Computed values

crystal & space group & system & functional & remark & result \\
\hline
GaAs & #216 & under [111] uniaxial tensile stress & DFT (r2SCAN) & - & separation of the gallium–arsenic neighbours most extended by the load at 12.5% applied tensile strain 2.725 Å; separation of the gallium–arsenic neighbours most extended by the load at 15% applied tensile strain 2.814 Å; separation of the gallium–arsenic neighbours most extended by the load at 17.5% applied tensile strain 2.913 Å \\
gaseous InH3(OMe2)⁺ & - & doublet, rearranged, cation of: (dimethyl ether)trihydridoindium & ωB97X-D3(BJ) & DFT may falsely share the charge between the ion's pieces & zero-point energy 2.797 eV \\
amorphous phase of In-Ga-Zn-O with 4:1:1 cation stoichiometry & - & O atom (neighbours In at 2.12 Å (which has 5 O), In at 2.17 Å (6 O), In at 2.23 Å (5 O), In at 2.24 Å (6 O); 2.74 Å from the defect) at an O vacancy (charge +1; the missing O was bonded to 4 In; nearest metals In at 2.2 Å, In at 2.2 Å, In at 2.3 Å, In at 2.7 Å and In at 3.8 Å) & HSE06 on r²SCAN geometries & a learned potential made the glass; it may ionize in a larger cell; this form is never the stable one in HSE06 & s-orbital spin population in the atom's PAW sphere 0.011 electrons; p contribution to the atom's net spin in its projector augmented-wave (PAW) sphere 0.049 electrons \\
α-cristobalite SiO2(101) with 4.9 single silanols per nm² & - & reaction O-SiMe2(NMe2)* + OH → O-SiMe(NMe2)(CH2)* + H2O (hydrogen abstraction by a radical; following O-H* + SiMe2(NMe2)2 → O-SiMe2(NMe2)* + HNMe2; the grafted Si is bonded to one O of the surface), 1.63 nm² cell & RPBE//r²SCAN+rVV10 & not checked against measurements & ΔE_rxn from the separated reactants to the separated products -0.77 eV; reaction energy from separated reactants to adsorbed products, before desorption -0.76 eV; energy of desorption of the gaseous product 0.00 eV \\
Na-Y co-doped wurtzite ZnO with 8.33% Na and 8.33% Y on the cation sites & - & zero stress, one Zn40Na4Y4O48 special quasirandom structure (SQS), single-domain & r²SCAN+rVV10 & this method missed its lab check & d33 25.3 pm/V; d31 -11.7 pm/V; d15 -17.6 pm/V; effective piezoelectric coefficient d33,f of a clamped film along c 10.13 pm/V \\
beta-Si3N4 & - & B(i) defect & r²SCAN with HSE06 band edges & a lower state may be missing; the guest may have taken a host atom's site & ZPL position for hole capture by a center of charge 0 3.46 eV; Franck–Condon shift for hole capture at charge 0 1.02 eV; average phonon energy ⟨ħω⟩ for hole trapping at a defect of charge 0 57 meV; lower bound on the Huang–Rhys factor S for hole capture in charge state 0 17.9; classical nonradiative hole-trapping barrier (defect charge 0 before capture) 1.45 eV; emission bandwidth at 300 K for hole capture by a center of charge 0 0.63 eV \\
reaction (Cp)* → cyclo[CCHCHCHCH]* + H* on Rh(111) precovered with 4.0 CO per nm² & - & A = 1.01 nm² & RPBE//rev-vdW-DF2 & not checked against measurements & ΔEr (each adsorbed species calculated separately) 0.85 eV \\
Pb2ZrTiO6 & #160 & Nb(Ti) defect & hybrid DFT (HSE06) & this charge state isn't settled & distance between Nb and its nearest neighbor O in the +1 charge state 1.90 Å; off-center displacement of Nb (charge state +1) 0.04 Å; distance between Nb and its nearest neighbor O in the 0 charge state 1.90 Å; off-center displacement of Nb (charge state 0) 0.04 Å \\
the reactant complex of the gas-phase oxidative addition Rh(acac)(CO) + NH3 → RhH(acac)(NH2)(CO) & - & singlet; acac: acetylacetonate & ωB97M-V//ωB97X-D3(BJ) & not checked against measurements & ΔH(298 K) relative to separated reactants -156.0 kJ/mol \\
BCl3 on Ir(111) & - & - & detailed balance with unit sticking on optB88-vdW//rev-vdW-DF2 & the same calculation in rev-vdW-DF2 missed its lab check on binding energies & lg(k_des/s⁻¹) at T = 200 °C 4.2; lg(k_des/s⁻¹) at T = 300 °C 6.3; lg(k_des/s⁻¹) at T = 400 °C 7.8 \\
Cu & #225 & step running along the [010] direction on the (100) facet, unreconstructed monatomic step, vicinal (501) surface, terrace width 8.9 Å, averaged over Cu atoms with coordination number 8 (cutoff 3.03 Å) & DFT-PBEsol & - & outward relaxation perpendicular to the vicinal surface relative to the bulk-terminated position -0.06 Å; average relative bond-length change Δd/d_bulk -1.1 %; εd − EF (occupied states only) -2.46 eV \\
interstitial Sr atom in organosilicate glass (SiCOH) with 25% CH2 bridges & - & q = +1, EF = Eg/2 above the VBM, average of the lowest-energy sites of all cells & PBEsol on r²SCAN geometries & not checked against measurements; the glass is a bond-switching model & E_sol (ref. bulk Sr) -0.14 eV; solution energy relative to a free Sr atom -1.95 eV \\
Al(C2H5)2(dmap) adsorbed on Al-terminated θ-CuAl2(001) & - & dmap: 1-dimethylamino-2-propoxide & rev-vdW-DF2 & this method missed its lab check & energy of adsorption (negative = exothermic) -1.80 eV; formation energy relative to Al(s), CH4(g), H2O(g), NH3(g) and H2(g) 3.99 eV \\
OH-terminated amorphous Al2O3 (7.2 OH nm⁻²) & - & reaction WF6 → WF5* + F*, supercell area of 1.11 nm² & optB88-vdW//r²SCAN+rVV10 & r2SCAN+rVV10 missed its lab check on barriers; a higher saddle may lie on the way; includes a surface proton's move; one patch of a glass that a learned potential made; other bonds change too; the saddle may be that of another motion; the slab has a lower form & activation barrier from the adsorbed state 0.36 eV \\
NiSi & Pnma & (201) surface, outer planes as cut: Si/Ni/Si/Ni at depths of 0.0/0.4/0.5/0.6 Å, axes: 5.2 × 3.4 × 5.6 Å & r²SCAN+rVV10//rev-vdW-DF2 & not checked against measurements & specific surface energy 2.6 J/m² \\
N segregated at the Σ7 (21-30)[0001] symmetric tilt grain boundary in hcp Ru & - & solute coverage of one atom per 0.61 nm² & DFT (r2SCAN) & not checked against measurements; a lower, rearranged form isn't counted; the host has moments that may be an artifact & solute energy at the most stable free-surface site on either side of the fracture, relative to interstitial solution in bulk Ru (negative = segregates) -2.71 eV \\
SiBr3I* → SiBr2I* + Br* on Si-terminated TiSi(210) (b < c < a) & - & - & harmonic transition-state theory on r²SCAN+rVV10//rev-vdW-DF2 & the same calculation in rev-vdW-DF2 missed its lab check on barriers; it probably has a faster way to split; no saddle, as the path falls straight to the products & log10(kf/s⁻¹) at 200 °C 11.8; log10(kf/s⁻¹) at 300 °C 11.9; log10(kf/s⁻¹) at 400 °C 12.0; base-10 logarithm of the per-site reverse rate constant in s⁻¹ at 300 °C and unit coverages -5.2; log10 of the reactive sticking coefficient at 300 °C 0.0 \\
gaseous BMe2 & - & name: dimethylboron & binary-encounter-Bethe (BEB) theory on Hartree-Fock orbitals with an ωB97M-V threshold & not checked against measurements & total electron-impact ionization cross section at 8 eV 0.149 Å²; total electron-impact ionization cross section at 10 eV 0.495 Å²; total electron-impact ionization cross section at 12 eV 0.785 Å²; total electron-impact ionization cross section at 15 eV 1.31 Å²; total electron-impact ionization cross section at 20 eV 3.18 Å²; total electron-impact ionization cross section at 30 eV 5.80 Å² \\
amorphous In-Zn oxide (In:Zn = 1:1) & - & O atom (bonded to 3 In; 3.80 Å from the defect) at an O vacancy holding one H (charge -1; as H on metal; the missing O was bonded to 2 In and 1 Zn; nearest metals In at 1.6 Å, In at 1.8 Å, Zn at 2.3 Å, In at 3.2 Å and In at 3.3 Å) & DFT (r2SCAN) & such values missed their lab check; a learned potential made the glass; the structure isn't a minimum in HSE06; it may ionize in a larger cell; metals trap two of the electrons, and in HSE06 such forms are almost never as stable as charge +1 & C_Q(¹⁷O) 5.47 MHz; quadrupole asymmetry parameter η 0.51 \\
H2 adsorbed on Mo(321) with an H precoverage of 13.5 nm⁻² & - & A = 1.11 nm² & rev-vdW-DF2 & - & shortest H-Mo distance (adsorbate H, surface Mo) 1.95 Å; H–H bond length in the adsorbate 0.83 Å \\
the gas-phase protolysis Mo(CH2CHCH2)Cp(CO)2 + CH3OH → Mo(CH3O)Cp(CO)2 + CH3CHCH2 & - & - & ωB97X-D3(BJ) & - & ΔrS(298 K, 1 bar) 30.9 J/(mol K); zero-point energy difference (products minus reactants) -5.2 kJ/mol \\
clean Si0.25Ge0.75(001)-2×1 & - & band of the Si-H stretch of SiH bonded to two Ge and Si (one mode per cell) at the reacting site after the step GeH4(g) → GeH3* + H* (at the two atoms of one dimer (bare Si and bare Si)), simulation cell of 2.5 nm² & rev-vdW-DF2 & not checked against measurements; the product may have lower forms & surface-normal component of the infrared intensity per cell 17 km/mol \\
abstraction reaction RhCl(PF3)2 + SiCl3 → Rh(PF3)2 + SiCl4 in the gas phase & - & - & ωB97M-V//ωB97X-D3(BJ) & this method missed its lab check on transition metals' reaction enthalpies & enthalpy of reaction at 298 K -111.5 kJ/mol; ΔG_rxn (100 °C, 1 bar) -107.2 kJ/mol; ΔG_rxn (200 °C, 1 bar) -106.5 kJ/mol; ΔG_rxn (300 °C, 1 bar) -105.9 kJ/mol; ΔG_rxn (400 °C, 1 bar) -105.4 kJ/mol \\
gas-phase formation of Nb(CH3)2Cl3 and CH4 from Nb(CH3)3Cl2 and HCl by protonolysis & - & - & transition-state theory with Eckart tunneling on PW6B95-D3(BJ)//ωB97X-D3(BJ) & the same calculation in ωB97M-V missed its lab check on rates & log₁₀ of the second-order rate constant (cm³ molecule⁻¹ s⁻¹) in the infinite-pressure limit at 100 °C -18.8; log₁₀ of the second-order rate constant (cm³ molecule⁻¹ s⁻¹) in the infinite-pressure limit at 200 °C -17.6; log₁₀ of the second-order rate constant (cm³ molecule⁻¹ s⁻¹) in the infinite-pressure limit at 300 °C -16.8; log₁₀ of the second-order rate constant (cm³ molecule⁻¹ s⁻¹) in the infinite-pressure limit at 400 °C -16.2 \\